DFT results

monoclinic InGaZnO4 (space group P2/m), Ir_Ga, Ga and Zn ordered in rows, charge +2, atom: Ga with 5 O at 1.86 to 2.39 Å, 3.2 Å from the defect by HSE06 ΔSCF on r²SCAN geometries (remark: such values missed their lab check, which had only other elements) → core-level Ga 2p binding-energy shift (relative to the perfect crystal) 0.94 eV
reaction [In(OH)3(H2O)3] (octahedral, singlet) → [In(OH)3(H2O)2] (trigonal bipyramidal, singlet) in water, balanced by liquid water by PBE0-D3(BJ)/SMD//B3LYP-D4 with no outer waters (remark: not checked against measurements) → standard Gibbs energy change at 25 °C -8.6 kJ/mol
the reaction Al(CH3)(Cp)* → Al(CH3)* + (Cp)* on Al-terminated γ-TiAl(110) by r²SCAN+rVV10//rev-vdW-DF2 (remark: this method puts whole depositions too far uphill; the slab's lower magnetic state isn't used) → reaction energy (each species adsorbed separately) -0.18 eV
adsorbate-free Mo(110) surface, ordered monolayer of the sulfonic acid C4H10O3S (R-SO3H → RSO3* + ½ H2, R = butyl), 4.09 molecules per nm², 2 per cell by optB88-vdW on rev-vdW-DF2 geometries (remark: this kind of calculation missed its lab check; such changes were mostly too negative; noisy by about 0.05 eV) → change in work function on coating -2.91 eV
the gas-phase reaction Zr(nBu)(NMe2)3 → ZrH(NMe2)3 + C4H8, C4H8: 1-butene by CCSD(T)//PBE0-D3(BJ) (remark: not checked against measurements) → reaction enthalpy at 298 K 108.4 kJ/mol
one Pt atom on free-standing graphene with a six-atom hole (one ring) whose 6 rim atoms each carry one H by r²SCAN+rVV10 (remark: this method missed its lab check) → binding energy (at its deepest site, against the free atom, positive if bound) 2.26 eV, energy relative to the free atom (at the transition state for passing through) -1.27 eV, energy relative to bulk Pt (at its deepest site) 3.85 eV, energy relative to bulk Pt (at the transition state for passing through) 4.84 eV, energy relative to an adatom on the pristine sheet (at its deepest site) -0.51 eV, energy relative to an adatom on the pristine sheet (at the transition state for passing through) 0.48 eV
biaxially strained Cl-covered Si(001)-(2×1), ε = −1.5%, reaction SiCl2(g) + Cl* → SiCl3* (insertion in a surface bond) at a surface Si atom, 2.29 nm² cell by RPBE//r²SCAN+rVV10 (remark: not checked against measurements) → activation barrier (from the adsorbed state) 0.90 eV, transition-state energy (relative to the separated reactants) 1.06 eV, reverse barrier 1.20 eV, overall barrier (largest rise from any state to a later one) 1.06 eV
MoCl4* + Si* → MoCl3* + SiCl* on Si-terminated Mo3Si(110) by optB88-vdW//rev-vdW-DF2 (remark: the same calculation in rev-vdW-DF2 missed its lab check) → activation barrier from the separately adsorbed reactants 0.57 eV